Calculated properties

## calcium zinc oxide CaZn2O3 (space group P3m1), at a pressure of 12 GPa
HSE06@PBE results
theoretical minimum vertical band gap: 3.180 eV

## scandium aluminum selenide Sc2AlSe (space group R3m)
MS1 results
heat of formation: -0.91 eV/atom

## Li9NS3 (space group Pm-3m)
LAK results
theoretical band-gap energy: 3.26 eV

## intermetallic MnPd2Al4 (space group R-3m), NM calculation
DFT-LDA results
remark: doubtful: it includes the strain energy of another functional's geometry
ΔE vs. FM start: 50.74 meV per Mn atom